compound  space group  system  functional  remark  result
orthorhombic YNiSi₃ (yttrium nickel silicide)  Cmmm  r2SCAN structure, axes a < c < b  PBEsol  -  areal ballistic conductance for transport normal to the (001) plane 0.430 ×10¹⁵ S/m²; areal ballistic conductance for transport normal to the (100) plane 0.458 ×10¹⁵ S/m²; areal ballistic conductance for transport normal to the (010) plane 0.225 ×10¹⁵ S/m²; areal ballistic conductance for transport normal to the (110) plane 0.452 ×10¹⁵ S/m²; areal ballistic conductance for transport normal to the (101) plane 0.422 ×10¹⁵ S/m²; areal ballistic conductance for transport normal to the (011) plane 0.424 ×10¹⁵ S/m²
β-NbPd3  Pmmn  r2SCAN structure, axes c < a < b  r2SCAN  -  areal ballistic conductance for transport normal to the (001) plane 0.263 ×10¹⁵ S/m²; areal ballistic conductance for transport normal to the (100) plane 0.598 ×10¹⁵ S/m²; areal ballistic conductance for transport normal to the (010) plane 0.203 ×10¹⁵ S/m²; areal ballistic conductance for transport normal to the (110) plane 0.558 ×10¹⁵ S/m²; areal ballistic conductance for transport normal to the (101) plane 0.440 ×10¹⁵ S/m²; areal ballistic conductance for transport normal to the (011) plane 0.262 ×10¹⁵ S/m²
cubic La₆Pd₁₃Zn₄ intermetallic  Im3̄m  r2SCAN structure  HSE06  -  areal ballistic conductance for transport normal to the (001) plane 0.267 ×10¹⁵ S/m²; areal ballistic conductance for transport normal to the (110) plane 0.273 ×10¹⁵ S/m²; areal ballistic conductance for transport normal to the (111) plane 0.276 ×10¹⁵ S/m²
B2 RuHf  -  r2SCAN structure  r2SCAN  -  areal ballistic conductance for transport normal to the (001) plane 0.327 ×10¹⁵ S/m²; areal ballistic conductance for transport normal to the (110) plane 0.323 ×10¹⁵ S/m²; areal ballistic conductance for transport normal to the (111) plane 0.321 ×10¹⁵ S/m²
cubic Co₄SnSb₁₂ (cobalt tin antimonide)  Im3̄  r2SCAN structure  PBEsol  -  areal ballistic conductance for transport normal to the (001) plane 0.258 ×10¹⁵ S/m²; areal ballistic conductance for transport normal to the (110) plane 0.279 ×10¹⁵ S/m²; areal ballistic conductance for transport normal to the (111) plane 0.288 ×10¹⁵ S/m²
orthorhombic HfMoSi (hafnium molybdenum silicide)  Pnma  r2SCAN structure, axes b < a < c  r2SCAN+SOC  -  areal ballistic conductance for transport normal to the (001) plane 0.321 ×10¹⁵ S/m²; areal ballistic conductance for transport normal to the (100) plane 0.331 ×10¹⁵ S/m²; areal ballistic conductance for transport normal to the (010) plane 0.297 ×10¹⁵ S/m²; areal ballistic conductance for transport normal to the (110) plane 0.313 ×10¹⁵ S/m²; areal ballistic conductance for transport normal to the (101) plane 0.325 ×10¹⁵ S/m²; areal ballistic conductance for transport normal to the (011) plane 0.299 ×10¹⁵ S/m²
tetragonal Lu₂Pd₂In intermetallic  P4/mbm  r2SCAN structure  r2SCAN  -  areal ballistic conductance for transport normal to the (001) plane 0.406 ×10¹⁵ S/m²; areal ballistic conductance for transport normal to the (100) plane 0.331 ×10¹⁵ S/m²; areal ballistic conductance for transport normal to the (110) plane 0.314 ×10¹⁵ S/m²; areal ballistic conductance for transport normal to the (101) plane 0.431 ×10¹⁵ S/m²; areal ballistic conductance for transport normal to the (111) plane 0.427 ×10¹⁵ S/m²
cubic Y₃Ni₆Ga₂ intermetallic  Im3̄m  r2SCAN structure  r2SCAN  -  areal ballistic conductance for transport normal to the (001) plane 0.292 ×10¹⁵ S/m²; areal ballistic conductance for transport normal to the (110) plane 0.298 ×10¹⁵ S/m²; areal ballistic conductance for transport normal to the (111) plane 0.301 ×10¹⁵ S/m²
ScRhSi2  Pnma  r2SCAN structure, axes b < a < c  r2SCAN  -  areal ballistic conductance for transport normal to the (111) plane 0.242 ×10¹⁵ S/m²
orthorhombic Ca₂MgPt₂ intermetallic  Immm  r2SCAN structure, axes a < b < c  r2SCAN+SOC  -  areal ballistic conductance for transport normal to the (111) plane 0.505 ×10¹⁵ S/m²
half-Heusler MgNiBi  F-43m  r2SCAN structure  r2SCAN+SOC  -  areal ballistic conductance for transport normal to the (001) plane 0.561 ×10¹⁵ S/m²; areal ballistic conductance for transport normal to the (110) plane 0.582 ×10¹⁵ S/m²; areal ballistic conductance for transport normal to the (111) plane 0.617 ×10¹⁵ S/m²
orthorhombic YRhGe (yttrium rhodium germanide)  Pnma  r2SCAN structure, axes b < a < c  PBEsol  -  areal ballistic conductance for transport normal to the (001) plane 0.280 ×10¹⁵ S/m²; areal ballistic conductance for transport normal to the (100) plane 0.296 ×10¹⁵ S/m²; areal ballistic conductance for transport normal to the (010) plane 0.391 ×10¹⁵ S/m²; areal ballistic conductance for transport normal to the (110) plane 0.371 ×10¹⁵ S/m²; areal ballistic conductance for transport normal to the (101) plane 0.304 ×10¹⁵ S/m²; areal ballistic conductance for transport normal to the (011) plane 0.389 ×10¹⁵ S/m²
tetragonal tantalum tetratelluride (TaTe₄)  P4/mcc  r2SCAN structure  LAK  without dispersion, so weakly bound layers or chains may lie too far apart  areal ballistic conductance for transport normal to the (001) plane 0.249 ×10¹⁵ S/m²; areal ballistic conductance for transport normal to the (100) plane 0.127 ×10¹⁵ S/m²; areal ballistic conductance for transport normal to the (110) plane 0.125 ×10¹⁵ S/m²; areal ballistic conductance for transport normal to the (101) plane 0.205 ×10¹⁵ S/m²; areal ballistic conductance for transport normal to the (111) plane 0.183 ×10¹⁵ S/m²
orthorhombic Li₄La₃Ge₄ (lithium lanthanum germanide)  Immm  r2SCAN structure, axes a < b < c  PBEsol  -  areal ballistic conductance for transport normal to the (001) plane 0.179 ×10¹⁵ S/m²; areal ballistic conductance for transport normal to the (100) plane 0.263 ×10¹⁵ S/m²; areal ballistic conductance for transport normal to the (010) plane 0.144 ×10¹⁵ S/m²; areal ballistic conductance for transport normal to the (110) plane 0.245 ×10¹⁵ S/m²; areal ballistic conductance for transport normal to the (101) plane 0.260 ×10¹⁵ S/m²; areal ballistic conductance for transport normal to the (011) plane 0.169 ×10¹⁵ S/m²
Pt5TlSi  P4/mmm  r2SCAN structure  r2SCAN+SOC  -  areal ballistic conductance for transport normal to the (001) plane 0.361 ×10¹⁵ S/m²; areal ballistic conductance for transport normal to the (100) plane 0.525 ×10¹⁵ S/m²; areal ballistic conductance for transport normal to the (110) plane 0.519 ×10¹⁵ S/m²; areal ballistic conductance for transport normal to the (101) plane 0.493 ×10¹⁵ S/m²; areal ballistic conductance for transport normal to the (111) plane 0.507 ×10¹⁵ S/m²
NbNiSi  Pnma  r2SCAN structure, axes b < a < c  r2SCAN  -  areal ballistic conductance for transport normal to the (111) plane 0.392 ×10¹⁵ S/m²
hexagonal Bi₂Nb₃S₆ (bismuth niobium sulfide)  P6₃/mcm  r2SCAN structure  r2SCAN+SOC  -  areal ballistic conductance for transport normal to the (0001) plane 0.116 ×10¹⁵ S/m²; areal ballistic conductance for transport normal to the (101̄0) plane 0.200 ×10¹⁵ S/m²; areal ballistic conductance for transport normal to the (112̄0) plane 0.203 ×10¹⁵ S/m²; areal ballistic conductance for transport normal to the (101̄1) plane 0.202 ×10¹⁵ S/m²
hexagonal LuPtSn intermetallic  P6̄2m  r2SCAN structure  LAK  -  areal ballistic conductance for transport normal to the (0001) plane 0.406 ×10¹⁵ S/m²; areal ballistic conductance for transport normal to the (101̄0) plane 0.181 ×10¹⁵ S/m²; areal ballistic conductance for transport normal to the (112̄0) plane 0.175 ×10¹⁵ S/m²; areal ballistic conductance for transport normal to the (101̄1) plane 0.377 ×10¹⁵ S/m²
hcp calcium  P6₃/mmc  -  RPBE  not checked against measurements  areal ballistic conductance for transport normal to the (0001) plane 0.449 ×10¹⁵ S/m²; areal ballistic conductance for transport normal to the (101̄0) plane 0.362 ×10¹⁵ S/m²; areal ballistic conductance for transport normal to the (112̄0) plane 0.369 ×10¹⁵ S/m²; areal ballistic conductance for transport normal to the (101̄1) plane 0.403 ×10¹⁵ S/m²; ballistic conductance per area, mean over all planes 0.407 ×10¹⁵ S/m²
orthorhombic LiCa₂Ge₃ (lithium calcium germanide)  Pnnm  r2SCAN structure, axes c < a < b  PBEsol  -  areal ballistic conductance for transport normal to the (111) plane 0.273 ×10¹⁵ S/m²
beta-Sr₂GeN₂  -  r2SCAN structure, axes a < b < c  LAK  its Fermi surface is small, so slight doping could change this greatly  areal ballistic conductance for transport normal to the (111) plane 0.0313 ×10¹⁵ S/m²
orthorhombic Sr₂Pt₂Cd intermetallic  Immm  r2SCAN structure, axes a < b < c  r2SCAN+SOC  -  areal ballistic conductance for transport normal to the (001) plane 0.301 ×10¹⁵ S/m²; areal ballistic conductance for transport normal to the (100) plane 0.486 ×10¹⁵ S/m²; areal ballistic conductance for transport normal to the (010) plane 0.478 ×10¹⁵ S/m²; areal ballistic conductance for transport normal to the (110) plane 0.501 ×10¹⁵ S/m²; areal ballistic conductance for transport normal to the (101) plane 0.479 ×10¹⁵ S/m²; areal ballistic conductance for transport normal to the (011) plane 0.448 ×10¹⁵ S/m²
tetragonal BaIrGe₃ (barium iridium germanide)  I4mm  r2SCAN structure  r2SCAN+SOC  -  areal ballistic conductance for transport normal to the (001) plane 0.414 ×10¹⁵ S/m²; areal ballistic conductance for transport normal to the (100) plane 0.309 ×10¹⁵ S/m²; areal ballistic conductance for transport normal to the (110) plane 0.300 ×10¹⁵ S/m²; areal ballistic conductance for transport normal to the (101) plane 0.345 ×10¹⁵ S/m²; areal ballistic conductance for transport normal to the (111) plane 0.321 ×10¹⁵ S/m²
L21 AlVNi₂  -  r2SCAN structure  HSE06  the lattice has imaginary phonons at 295 K in one or more functionals  areal ballistic conductance for transport normal to the (001) plane 0.604 ×10¹⁵ S/m²; areal ballistic conductance for transport normal to the (110) plane 0.643 ×10¹⁵ S/m²; areal ballistic conductance for transport normal to the (111) plane 0.673 ×10¹⁵ S/m²
orthorhombic zirconium ruthenium phosphide (ZrRuP)  Pnma  r2SCAN structure, axes b < a < c  LAK  -  areal ballistic conductance for transport normal to the (001) plane 0.461 ×10¹⁵ S/m²; areal ballistic conductance for transport normal to the (100) plane 0.387 ×10¹⁵ S/m²; areal ballistic conductance for transport normal to the (010) plane 0.429 ×10¹⁵ S/m²; areal ballistic conductance for transport normal to the (110) plane 0.390 ×10¹⁵ S/m²; areal ballistic conductance for transport normal to the (101) plane 0.442 ×10¹⁵ S/m²; areal ballistic conductance for transport normal to the (011) plane 0.446 ×10¹⁵ S/m²
cubic YRuGa₃ intermetallic  Pm3̄m  r2SCAN structure  r2SCAN+SOC  -  areal ballistic conductance for transport normal to the (001) plane 0.357 ×10¹⁵ S/m²; areal ballistic conductance for transport normal to the (110) plane 0.331 ×10¹⁵ S/m²; areal ballistic conductance for transport normal to the (111) plane 0.331 ×10¹⁵ S/m²
δ-gallium  R3̄m  r2SCAN structure  r2SCAN+SOC  -  areal ballistic conductance for transport normal to the (0001) plane 0.721 ×10¹⁵ S/m²; areal ballistic conductance for transport normal to the (101̄0) plane 0.668 ×10¹⁵ S/m²; areal ballistic conductance for transport normal to the (112̄0) plane 0.663 ×10¹⁵ S/m²; areal ballistic conductance for transport normal to the (101̄1) plane 0.661 ×10¹⁵ S/m²
cubic In₃S₄ (indium sulfide)  Fd3̄m  r2SCAN structure  PBEsol  -  areal ballistic conductance for transport normal to the (001) plane 0.296 ×10¹⁵ S/m²; areal ballistic conductance for transport normal to the (110) plane 0.320 ×10¹⁵ S/m²; areal ballistic conductance for transport normal to the (111) plane 0.330 ×10¹⁵ S/m²
full-Heusler SnPd₂Lu  -  r2SCAN structure  r2SCAN+SOC  -  areal ballistic conductance for transport normal to the (001) plane 0.514 ×10¹⁵ S/m²; areal ballistic conductance for transport normal to the (110) plane 0.544 ×10¹⁵ S/m²; areal ballistic conductance for transport normal to the (111) plane 0.556 ×10¹⁵ S/m²
tetragonal CaNiGe (calcium nickel germanide)  P4/nmm  r2SCAN structure  r2SCAN+SOC  -  areal ballistic conductance for transport normal to the (001) plane 0.335 ×10¹⁵ S/m²; areal ballistic conductance for transport normal to the (100) plane 0.704 ×10¹⁵ S/m²; areal ballistic conductance for transport normal to the (110) plane 0.715 ×10¹⁵ S/m²; areal ballistic conductance for transport normal to the (101) plane 0.632 ×10¹⁵ S/m²; areal ballistic conductance for transport normal to the (111) plane 0.669 ×10¹⁵ S/m²
K3Au5In  Imma  r2SCAN structure, axes a < c < b  LAK  -  areal ballistic conductance for transport normal to the (111) plane 0.211 ×10¹⁵ S/m²
orthorhombic RbAu₃Ga₂ intermetallic  Pnma  r2SCAN structure, axes b < c < a  HSE06  -  areal ballistic conductance for transport normal to the (001) plane 0.164 ×10¹⁵ S/m²; areal ballistic conductance for transport normal to the (100) plane 0.209 ×10¹⁵ S/m²; areal ballistic conductance for transport normal to the (010) plane 0.328 ×10¹⁵ S/m²; areal ballistic conductance for transport normal to the (110) plane 0.321 ×10¹⁵ S/m²; areal ballistic conductance for transport normal to the (101) plane 0.176 ×10¹⁵ S/m²; areal ballistic conductance for transport normal to the (011) plane 0.275 ×10¹⁵ S/m²